Q: What does DFT-PBE give for the (0 0 1) face of orthorhombic-I HfO<sub>2</sub> (5.0 Å thick)?
A: The ionization potential is 7.40 eV.

Q: What does DFT-r2SCAN give for a (110) film of GaAs (about 10 Å thick, with Sb for the outermost As)?
A: The ionization potential is 4.68 eV.

Q: What does AM05 give for monoclinic Ga<sub>2</sub>ZnLi<sub>6</sub> in C2/m, no. 12 (remark: doubtful: it includes the strain energy of another functional's geometry)?
A: The formation energy is -0.12 eV/atom.

Task: estimate the PBE0@PBE result for the (1 1 0) face of tetragonal CdMg<sub>2</sub>O<sub>3</sub> in I4/mmm, no. 139 (8.9 Å thick).
Answer: theoretical smallest direct gap 4.407 eV

Q: What does DFT (LDA) give for the (11-20) face of α-GeTe in R3m, no. 160 (10.4 Å thick)?
A: The ionization potential is 5.14 eV.

Q: What does SCAN give for neutral interstitial C in rhombohedral ZrHfCN in R3m, no. 160 (28-atom supercell, elemental reference states) (remark: doubtful: it includes the strain energy of another functional's geometry)?
A: The formation energy is 4.96 eV.

Task: estimate the DFT (LDA) result for a neutral vacant Sn site in cubic ordered Sn<sub>0.25</sub>Si<sub>0.75</sub>C in P-43m, no. 215 (supercell of 64 atoms).
Answer: net spin moment of the cell 2 μB and largest spin moment on one atom 0.240 μB

Q: What does r²SCAN+D3(BJ)-ATM give for the (11-20) face of rhombohedral RbSbF<sub>6</sub> in R-3, no. 148 (7.7 Å thick)?
A: The surface energy is 0.19 J/m2.

Q: What does DFT (LDA) give for the (1 0 0) face of VO<sub>2</sub>(R) (11.5 Å thick) (remark: doubtful: it includes the strain energy of another functional's geometry)?
A: The surface energy is 1.06 J/m2.

Task: estimate the DFT-PBE result for As on the Ge site in rhombohedral ordered Ge<sub>0.25</sub>Si<sub>0.75</sub> in R-3, no. 148 (substitution level 1/8).
Answer: lattice constant a 9.582 Å, lattice constant c 5.827 Å, mean distance from the doped site to its 4 nearest neighbours 2.499 Å and change in volume per atom 0.045 %

Q: What does PET-OMat-S (machine-learned potential) give for Cd on the Ga site in rhombohedral ordered YSc<sub>0.5</sub>Ga<sub>0.5</sub>N<sub>2</sub> in R3m, no. 160 (substitution level 1/4)?
A: The substitution energy is 1.80 eV.

Task: estimate the DFT-PBE result for the (0 1 0) face of monoclinic ordered InP<sub>0.5</sub>As<sub>0.25</sub>Sb<sub>0.25</sub> in Cm, no. 8 (6.6 Å thick).
Answer: electron affinity 4.41 eV

Q: What does DFT (LDA) give for the (1 0 0) face of orthorhombic ordered W<sub>0.5</sub>Mo<sub>0.5</sub>N in Pnnm, no. 58 (4.9 Å thick)?
A: The density of states within about 0.2 eV of the Fermi level is 0.451 states/eV per atom.

Task: estimate the DFT-PBE result for monoclinic Hg<sub>2</sub>As<sub>3</sub>I in C2/c, no. 15.
Answer: shear modulus (Hill average) 15.05 GPa, Young's modulus (Hill average) 39.13 GPa, Poisson's ratio (Hill average) 0.300, longitudinal speed of sound in a polycrystal 2.686 km/s and transverse speed of sound in a polycrystal 1.435 km/s

When bulk In0.5Ga0.5P (alloy, F-43m) is measured, the band gap is 1.98 eV.
Task: estimate the HSE06@PBE result for the (1 0 0) face of orthorhombic ordered In<sub>0.5</sub>Ga<sub>0.5</sub>P in Pmn2<sub>1</sub>, no. 31 (6.1 Å thick).
Answer: theoretical smallest direct gap 2.192 eV

Q: What does PBE+D3(BJ) give for a sheet of Sb4SeSTe4 in Pm (1 layer) (remark: doubtful)?
A: The electron affinity is 4.25 eV.

Task: estimate the DFT-PBEsol result for the (1 1 0) face of tetragonal ordered Zr<sub>0.25</sub>Ti<sub>0.75</sub>N in P4/mmm, no. 123 (4.3 Å thick).
Answer: density of states within about 0.2 eV of the Fermi level 0.464 states/eV per atom

Task: estimate the PW91 result for vanadium on the Mo site in a sheet of MoSe<sub>2</sub> (V doping level: 25%) (remark: doubtful: the moment doesn't fit the electron count, so bands are partly filled on this k-mesh).
Answer: net spin moment of the cell 0.520 μB and largest spin moment on one atom 0.246 μB

Q: What does DFT-PBEsol give for orthorhombic AlCuRu<sub>2</sub> in Pmn2<sub>1</sub>, no. 31?
A: The volume is 13.1 Å³/atom.

Task: estimate the DFT-r2SCAN result for Sn on the In site (next to 4 P) in rhombohedral ordered In<sub>0.4</sub>Al<sub>0.6</sub>P<sub>0.8</sub>As<sub>0.2</sub> in R3m, no. 160 (substitution level 1/8).
Answer: substitution energy 1.58 eV

Q: What does MACE-MPA-0 (machine-learned potential) give for a neutral vacant Te site in a sheet of MoSeTe (36-atom supercell, elemental reference states)?
A: The formation energy is 1.75 eV.

Task: estimate the DFT-PBE result for O on the N site in rhombohedral Ta<sub>3</sub>CN<sub>2</sub> in R32, no. 155 (substitution level 1/8) (remark: doubtful).
Answer: density of states within about 0.4 eV of the Fermi level 0.361 states/eV per atom

Q: What does DFT-PBEsol give for Bi on the Ti site in monoclinic ordered Hf<sub>0.5</sub>Ti<sub>0.5</sub>O<sub>2</sub> in P2/c, no. 13 (Bi doping level: 25%)?
A: The net spin moment of the cell is 1 μB and the largest spin moment on one atom is 0.125 μB.

Q: What does DFT-PBEsol give for the (1 0 0) face of orthorhombic NbTaCN in Pmm2, no. 25 (7.8 Å thick)?
A: The mean distance to the nearest neighbour is 2.121 Å, the distance between the film's outermost nuclei is 6.385 Å and the shortest distance between two atoms is 2.070 Å.

Q: What does PBE+D3(BJ) give for the (010) surface of In4GaP4As in Cm (6.2 Å film)?
A: The ionization potential is 5.06 eV.

Measurements on Pd (fcc, Fm-3m) find a mean surface energy of 2.1 J/m².
Task: estimate the DFT-r2SCAN result for the (0001) face of hcp Pd in P6<sub>3</sub>/mmc, no. 194 (9.1 Å thick) (remark: doubtful: it includes the strain energy of another functional's geometry).
Answer: surface energy 1.38 J/m2

Q: What does r²SCAN+D3(BJ) give for the (1 0 0) face of tetragonal Pb<sub>3</sub>Sr<sub>2</sub> in P4/mbm, no. 127 (16.9 Å thick)?
A: The work function is 3.08 eV.

Task: estimate the DFT-PBE result for the (0 0 1) face of orthorhombic CoTiSi in Pnma, no. 62 (6.9 Å thick).
Answer: work function 3.83 eV

Task: estimate the DFT-PBE result for Hf2NbN3 in P-3m1.
Answer: density of states within about 0.4 eV of the Fermi level 0.340 states/eV per atom

Task: estimate the DFT (LDA) result for a neutral H vacancy (next to 4 Ti) in ZrTiH2 in P-4m2 (32-atom cell, from the pure elements) (remark: doubtful: it includes the strain energy of another functional's geometry).
Answer: formation energy 1.39 eV

Task: estimate the DFT-PBEsol result for the (11-20) face of rhombohedral ordered In<sub>0.2</sub>Ga<sub>0.4</sub>Al<sub>0.4</sub>P in R3m, no. 160 (3.9 Å thick).
Answer: mean distance to the nearest neighbour 2.312 Å, distance between the film's outermost nuclei 2.723 Å and shortest distance between two atoms 2.279 Å

Task: estimate the DFT (LDA) result for monoclinic Be<sub>6</sub>Te<sub>5</sub>Se in Cm, no. 8.
Answer: density 5.151 g/cm³, mean distance to the nearest neighbour 2.325 Å, lattice constant a 6.726 Å, lattice constant b 11.65 Å, lattice constant c 6.725 Å and β of the conventional cell 109.4 °